Simulation summary

With r2SCAN, we obtain for MgCd6Te7 [R3m] a conduction-band effective mass of 0.10 m0.